Calculated properties

When the etch step (*O)3SiF + HCl(g) + NH3(g) → (*O)2SiClF + *OH + NH3(g) (HCl breaking the Si-O back bond, with NH3 as the proton's relay) on amorphous SiO2 slab terminated with OH at an areal density of 4.1 nm⁻² (fourfold-coordinated Si, initially 1.58 Å from F and 1.60/1.61/1.63 Å from its O neighbors, 1.63 Å bond dissociates, 1.45 nm² simulation cell) is calculated with r2SCAN+rVV10 (remark: one patch of a glass that a learned potential made; one site of one small amorphous model; the reference surface relaxed to a lower form; the saddle covers only a later part of the step; the surface is metastable, as it has a lower form), the transition-state shift in the cell's outward dipole moment, referenced to the surface before the step is -0.14 e Å.
We ran optB88-vdW//rev-vdW-DF2 on the elementary step C2H5* → C2H4* + H* at the Co/Si-terminated (100) surface of CoSi (remark: the same calculation in rev-vdW-DF2 missed its lab check) and found that its transition-state energy relative to the adsorbed reactant is 0.75 eV.
When bond cleavage in adsorbed AlH(N(CH3)3) yielding the adsorbates AlH and N(CH3)3 on aluminum-terminated RuAl(100) is calculated with r2SCAN+rVV10//rev-vdW-DF2 (remark: the same calculation in rev-vdW-DF2 missed its lab check; no saddle was found on the path), the energy barrier of the proposed pathway from the adsorbed reactant is 0.38 eV.
We ran LDA on perovskite SrHfO3 with 1 Y substituting for Hf and 1 H interstitial per 8 formula units (most stable configuration found, fully relaxed, P1 symmetry, pseudocubic a ≤ b ≤ c) (remark: not checked against measurements) and found that its unit-cell edge length a is 4.032 angstrom, its lattice parameter b is 4.055 angstrom, its cell parameter along the c axis is 4.097 angstrom, its formula unit volume V_fu is 66.97 Å³, its average bond angle at the anions bridging octahedra is 153.6 ° and its max(abs(α − 90°), abs(β − 90°), abs(γ − 90°)) is 0.6 °.